PBE0-D3(BJ)//ωB97X-D3(BJ) predicts that the gas-phase protolysis Al(CH3)2Cl + HI → Al(CH3)2I + HCl has a ΔrH(298 K) of 9.3 kJ/mol.